DFT results

We ran MACE-MPA-0 (machine-learned potential) on CoIrPb₂ [P4/mmm] and found that its bulk modulus is 98 GPa.
When BrI₂Na₃ [Cm] (ordered, space group P1) is calculated with hybrid DFT (HSE06), the theoretical Eg is 4.67 eV.
We ran DFT (PBEsol) on CaCuBi [Pnma] and found that its ΔEf is -0.49 eV atom⁻¹.
When C₈H₁₈N₄O₆ [P2₁/c] is calculated with r2SCAN+rVV10, the CBM effective mass is 4.59 m_e.
When Mn₂RhSe₄ [C2/m] (++− spin pattern) is calculated with hybrid DFT (HSE06), the theoretical Eg is 0.00 eV.
When PbTe2 [I4/mcm] is calculated with DFT (LDA), the average DOS within approximately ±0.2 eV of the Fermi level is 0.182 states/eV per atom, the isotropic shear modulus μ (Hill approximation) is 17.46 GPa, the E_VRH is 46.77 GPa, the second-order elastic constant C11 is 69.82 GPa, the second-order elastic constant C12 is 54.82 GPa and the second-order elastic constant C13 is 35.38 GPa.
When Cu₂Se₂SnTe₂Zn [C2] (+2.25% axial strain in the [001] direction) is calculated with SG4, the average DOS within approximately ±0.2 eV of the Fermi level is 0.080 states/eV per atom.
When La₂MnP₄Pd₃ [P-4m2] is calculated with DFT (r2SCAN) (remark: not the ground state), the bulk modulus is 114 GPa.
When Au₄Mg₃Nb [P4/mmm] is calculated with MACE-MPA-0 (machine-learned potential), the isotropic shear modulus μ (Hill approximation) is 31.31 GPa, the E_VRH is 84.38 GPa, the second-order elastic constant C11 is 108.0 GPa, the second-order elastic constant C12 is 79.88 GPa, the second-order elastic constant C13 is 86.48 GPa and the second-order elastic constant C33 is 109.1 GPa.
We ran DFT (LDA) on Cl₆CsMnSc [P312] and found that its theoretical Eg is 2.15 eV.
When Mo₂NbS₄ [C2/m] is calculated with DFT (LDA) (remark: doubtful: it includes the strain energy of another functional's geometry), the ΔEf is -1.01 eV atom⁻¹.
When Ag₂S₄SiZn [Pc] (under an applied pressure of 1.5 GPa) is calculated with DFT (r2SCAN), the volume per atom is 20.4 A^3/atom.
We ran DFT (PBEsol) on Fe₄NbRh [F-43m] (↑↑ spin arrangement) and found that its net magnetic moment μ is 1.04 μB per atom.
When Al₄As₃Sb [R3m] (-1% axial strain in the [0001] direction) is calculated with DFT (PBEsol), the CBM effective mass is 0.32 m_e.
We ran hybrid DFT (HSE06) on NiO [R-3m] (+0.75% uniaxial strain along [1-100]) (remark: doubtful) and found that its CBM effective mass is 0.98 m_e.
We ran DFT (PBEsol) on CsF₅FrMn [Pmmm] and found that its net magnetic moment μ is 0.00 μB per atom.